Calculated properties

At the LDA level, InGaO3 [R32] (-1.5% biaxial strain in the (10-10) plane) shows a computed band gap of 1.61 eV. In the lab, unstrained InGaO3 (β-Ga2O3 type, C2/m) shows a band gap of 3.3 eV (approximate). At the HSE06@PBE level, SiO2 [P6222] (+1.6% biaxial strain in the (11-20) plane) shows a computed band gap of 7.25 eV. When unstrained SiO2 (amorphous, fused silica) is measured, the band gap is 8.9 eV. According to rev-vdW-DF2, HfZrSiPd [Pm] (on the lattice of HfZrSiGe) has a computed band gap of 0.00 eV. At the HSE06@PBE level, InAlPAs [Pmm2] (-1.5% biaxial strain in the (001) plane) shows a computed band gap of 1.66 eV.